DFT results

| Compound | Space group | Theory | Solar-weighted absorptance of an optically thick sample [%] | T_lum (film thickness 10 nm) [%] | Hyperbolic bandwidth [eV] | Interband ε_2 averaged over 800–2500 nm |
|---|---|---|---|---|---|---|
| Ta4ZnC3 | P63/mmc | DFT-r2SCAN | 43 | 16 | 0.00 | 38 |
| NaCuTeSe3 | P21/m | r²SCAN+rVV10 | 57 | 25 | 0.03 | 6.3 |
| La4Ga2C | I4/mmm | DFT-r2SCAN | 45 | 22 | 0.00 | 27 |
| Ca4InBi | P4/mmm | DFT-r2SCAN | 63 | 38 | 0.00 | 7.6 |